Computed values

Formula & Symmetry & Case & Functional & Remark & Electron effective mass [m_e] \\
\hline
AgGaP$_{2}$S$_{6}$ & C2, No. 5 & isolated sheet, 1 layer & DFT (LDA) & - & 0.39 \\
Be$_{2}$HgSe$_{2}$Te$_{2}$Zn & Cm, No. 8 & - & DFT (r2SCAN) & - & 0.16 \\
MoReS$_{4}$ & Pm, No. 6 & isolated sheet, 1 layer & HSEsol & - & 1.11 \\
BiRb$_{3}$S$_{4}$ & I$\bar{4}$3m, No. 217 & - & hybrid DFT (HSE06) & - & 0.73 \\
Ac$_{2}$H$_{4}$S$_{2}$Sr & I4/mmm, No. 139 & - & DFT (r2SCAN) & - & 0.83 \\
Ba$_{8}$BrClI$_{2}$N$_{4}$ & P2/m, No. 10 & - & DFT-PBEsol & doubtful: it relaxed to a cell whose proportions differ from the given one's by over 8% & 0.55 \\
I$_{6}$Pb$_{5}$S$_{2}$ & C2/m, No. 12 & isolated sheet, 3 layers & vdW-DF-cx & - & 0.39 \\
In3Al2P4As & C2 & - & mTASK & doubtful & 0.38 \\
Cd3Hg2Te5 & Imm2 & - & DFT (r2SCAN) & - & 0.04 \\
HgZnSSe & Cm & - & vdW-DF-C09 & doubtful: the gap is so narrow that the bands may be inverted & 0.04 \\
gold(III) phosphate & C2/c, No. 15 & - & N12 & doubtful: it relaxed to a cell whose proportions differ from the given one's by over 8% & 5.78 \\
Ca$_{2}$Pb$_{2}$S$_{3}$Te & I4/mmm, No. 139 & - & hybrid DFT (HSE06) & - & 0.18 \\
Bi$_{2}$O$_{7}$Si$_{2}$ & C2/m, No. 12 & - & DFT (r2SCAN) & - & 0.71 \\
CdCo2F6 & P-31m & - & DFT-PBEsol & doubtful: the gap is so narrow that the bands may be inverted & 5.01 \\
GeN$_{8}$Si$_{4}$Sn & Pm, No. 6 & - & GFN1-xTB (tight binding) & doubtful & 1.65 \\
Bi$_{2}$S$_{3}$Sb$_{2}$Te$_{3}$ & Pm, No. 6 & - & DFT (LDA) & doubtful: the gap is so narrow that the bands may be inverted & 0.15 \\
Al$_{4}$SiSnTe$_{2}$ & I$\bar{4}$, No. 82 & - & DFT-PBEsol & doubtful & 0.34 \\
BrCdF$_{2}$Tl & P4mm, No. 99 & - & DFT (LDA) & doubtful & 1.09 \\
La$_{3}$O$_{12}$Y$_{5}$ & Pm, No. 6 & - & DFT-PBEsol & - & 0.69 \\
MgPRb & P4/nmm, No. 129 & - & TPSS & - & 0.20 \\
H$_{2}$O$_{6}$P$_{2}$Zr & P$\bar{3}$, No. 147 & isolated sheet, 2 layers & rVV10 & - & 0.97 \\
GeSSe$_{9}$Sn$_{4}$ & Cm, No. 8 & - & DFT (LDA) & doubtful: the gap is so narrow that the bands may be inverted & 0.36 \\
BaSeS & Cmcm & - & rVV10 & - & 0.92 \\
MoS$_{6}$Te$_{4}$W$_{4}$ & Cm, No. 8 & isolated sheet, 2 layers & DFT (LDA) & - & 0.63 \\